First-principles data

At the r2SCAN+rVV10 level, orthorhombic GeSe(100)/olivine-type BeAl2O4(010), fit 2 shows an ideal work of separation of 0.582 J m-2, a closest atomic contact across the interface of 2.00 Å and an interfacial dipole energy of 0.0680 eV.